At the DD-RSH-CAM level, Cu on Ti's site in rhombohedral BaTiO3 (R3m) (remark: a further charge may be stable; this method missed its lab check) shows a maximum stable charge state, q_max of 0.00 e and a lowest thermodynamically stable charge state of -3 e.
At the DFT-HSE06 level, Hᵢ in zincblende boron nitride (remark: not checked against measurements) shows a maximum stable charge state, q_max of 1 e and a lowest thermodynamically stable charge state of -1 e.
According to DD-RSH-CAM, Niᵢ in α-germanium(II) telluride (remark: a lower state may be missing; a charge may not be stable; a further charge may be stable; this method missed its lab check) has a maximum stable charge state, q_max of 2 e.
According to r²SCAN with HSE06 band edges, Feᵢ in corundum-type gallium sesquioxide (remark: a lower state may be missing; a further charge may be stable) has a maximum stable charge state, q_max of 4 e and a lowest thermodynamically stable charge state of 0.00 e.
According to DFT-HSE06, a substitutional vanadium impurity at the silicon site in 4H-carborundum (P6₃mc, hexagonal) (on the 2a site with 4 C neighbours at a mean 1.88 Å) (remark: this method missed its lab check) has a maximum stable charge state, q_max of 1 e and a lowest thermodynamically stable charge state of -1 e.
At the DFT-HSE06 level, Pd(Al) in corundum (aluminum(III) oxide) shows a maximum stable charge state, q_max of 1 e and a lowest thermodynamically stable charge state of -3 e.
According to DD-RSH-CAM, Sb(Te) in trigonal tellurium (P3₁21, trigonal) (remark: this method missed its lab check) has a maximum stable charge state, q_max of 0.00 e and a lowest thermodynamically stable charge state of -1 e.
According to DD-RSH-CAM, Bᵢ in trigonal yttrium oxide fluoride (remark: a lower state may be missing; this method missed its lab check) has a maximum stable charge state, q_max of 3 e and a lowest thermodynamically stable charge state of -3 e.
According to r²SCAN+rVV10 with HSE06 band edges, Ti(W) in 2H-tungsten(IV) selenide (remark: a lower state may be missing; this method missed its lab check) has a maximum stable charge state, q_max of 0.00 e.
According to DD-RSH-CAM, Pb(Mg) in MgO (magnesium monoxide) (remark: a further charge may be stable) has a maximum stable charge state, q_max of 2 e and a lowest thermodynamically stable charge state of 0.00 e.
According to DD-RSH-CAM, Mn on Ga's site in wurtzite GaN (P63mc) (remark: a charge may not be stable; this method missed its lab check) has a maximum stable charge state, q_max of 2 e.
According to DFT-HSE06, As(Ge) in cristobalite-like germanium(IV) selenide (I4̄2d, tetragonal) (remark: this method missed its lab check) has a maximum stable charge state, q_max of 1 e and a lowest thermodynamically stable charge state of -1 e.
According to DD-RSH-CAM, Ni on Mo's site in 3R-MoS2 (R3m) (remark: this method missed its lab check) has a maximum stable charge state, q_max of 0.00 e.
At the DFT-HSE06 level, Ru(In) in InP (indium monophosphide) shows a maximum stable charge state, q_max of 1 e.
According to DFT-HSE06, Ti(Zr) in HfZrO₄ (hafnium zirconate) (Cmmm, orthorhombic) (remark: the carriers may be the host's own; a charge may not be stable; a further charge may be stable; this method missed its lab check) has a maximum stable charge state, q_max of 2 e.
At the r²SCAN+rVV10 with HSE06 band edges level, Cᵢ in wurtzite cadmium(II) selenide (remark: a lower state may be missing; a charge may not be stable) shows a maximum stable charge state, q_max of 3 e.